Calculated properties

Calculations on the (11-20) facet of MgTi5 (No. 187) (t_film = 5.8 Å) with DFT-LDA (remark: doubtful: it includes the strain energy of another functional's geometry) yield a surface energy γ of 1.84 J/m^2.
With r2SCAN meta-GGA, we obtain for the (010) facet of TaNbAu2 (No. 35) (t_film = 6.3 Å) a surface energy γ of 1.87 J/m^2.
Calculations on the (100) facet of LaIrSn3 (No. 107) (t_film = 7.1 Å) with HSE06 hybrid DFT (remark: doubtful: it includes the strain energy of another functional's geometry) yield a surface energy γ of 0.89 J/m^2.
Calculations on the (101) facet of NbPt3Al2 (No. 123) (t_film = 8.2 Å) with DFT (PBEsol) yield a surface energy γ of 2.05 J/m^2.
Calculations on the (100) surface of U3O8 (Cmmm) (3.5 Å film) with HSE06 hybrid DFT (remark: doubtful: it includes the strain energy of another functional's geometry) yield a surface energy γ of 0.70 J/m^2.
With MACE-MPA-0 (machine-learned potential), we obtain for the (10-10) facet of Ti2Co3Ga (No. 164) (t_film = 10.6 Å) a surface energy γ of 2.18 J/m^2.
With r2SCAN+rVV10, we obtain for the (100) facet of LaNiGeN (No. 129) (t_film = 3.8 Å) a surface energy γ of 1.38 J/m^2.
Calculations on the (100) facet of Ti3AuAl2 (No. 65) (t_film = 7.8 Å) with HSE06 hybrid DFT (remark: doubtful: it includes the strain energy of another functional's geometry) yield a surface energy γ of 1.89 J/m^2.
With r2SCAN meta-GGA, we obtain for the (100) facet of YNbSi (No. 139) (t_film = 5.9 Å) a surface energy γ of 1.88 J/m^2.
Calculations on the (110) facet of Sc3HfCu2 (No. 123) (t_film = 4.5 Å) with HSE06 hybrid DFT (remark: doubtful: it includes the strain energy of another functional's geometry) yield a surface energy γ of 1.27 J/m^2.
With r2SCAN meta-GGA, we obtain for the (010) surface of La4AuBr5 (C2/m) (8.1 Å film) a surface energy γ of 0.57 J/m^2.
With HSE12s+SOC, we obtain for the (100) surface of LaPdGaAl2 (Imm2) (8.6 Å film) (remark: doubtful: it includes the strain energy of another functional's geometry) a surface energy γ of 1.28 J/m^2.
Calculations on the (311) facet of VRh3 (No. 221) (t_film = 5.7 Å) with HSE06 hybrid DFT (remark: doubtful: it includes the strain energy of another functional's geometry) yield a surface energy γ of 2.80 J/m^2.
Calculations on the (10-10) facet of FeCoNi2 (No. 164) (t_film = 8.5 Å) with HISS (remark: doubtful: it includes the strain energy of another functional's geometry) yield a surface energy γ of 0.82 J/m^2.
With r2SCAN meta-GGA, we obtain for the (100) facet of Sc3PdO (No. 140) (t_film = 9.0 Å) a surface energy γ of 1.48 J/m^2.
With r2SCAN+SOC, we obtain for the (100) surface of In2AlAs2Sb (I-4m2) (10.8 Å film) (remark: doubtful: it includes the strain energy of another functional's geometry) a surface energy γ of 0.56 J/m^2.
Calculations on the (311) facet of BaBi3 (No. 221) (t_film = 7.6 Å) with PET-OMAD-S (machine-learned potential) yield a surface energy γ of 0.44 J/m^2.
With vdW-DF-cx, we obtain for the (110) facet of TaCuZn2 (No. 99) (t_film = 7.9 Å) a surface energy γ of 2.39 J/m^2.
With HSE06 hybrid DFT, we obtain for the (100) facet of TaMo (No. 129) (t_film = 8.0 Å) (remark: doubtful: it includes the strain energy of another functional's geometry) a surface energy γ of 3.54 J/m^2.
With TM, we obtain for the (110) facet of Pd8Si2S (No. 12) (t_film = 11.5 Å) (remark: doubtful: it includes the strain energy of another functional's geometry) a surface energy γ of 1.82 J/m^2.
Calculations on the (110) facet of AgCu3 (No. 123) (t_film = 7.6 Å) with DFT-LDA (remark: doubtful: it includes the strain energy of another functional's geometry) yield a surface energy γ of 1.87 J/m^2.
Calculations on the (100) surface of Ti4MoIr3 (I4/mmm) (4.4 Å film) with r2SCAN+SOC (remark: doubtful: it includes the strain energy of another functional's geometry) yield a surface energy γ of 2.32 J/m^2.
With WC, we obtain for the (001) facet of Mn4CuS8 (No. 216) (t_film = 13.8 Å) (remark: not the ground state; doubtful: it includes the strain energy of another functional's geometry) a surface energy γ of 0.51 J/m^2.
Calculations on the (001) facet of CrCo2 (No. 63) (t_film = 7.8 Å) with r2SCAN meta-GGA (remark: doubtful) yield a surface energy γ of 2.35 J/m^2.